Simulation summary

Task: estimate the DFT (r2SCAN) result for NaBa2CmTe4 (I4/mmm, No. 139).
Answer: average volume per atom 39 A^3/atom